Computed values

compound, method, shortest film–substrate distance [Å], interface dipole Δ [eV]
Nb3Si2(110) (P4/mbm)/Bi2O2Te(103) (I4/mmm) interface, r2SCAN+rVV10, 1.67, 0.556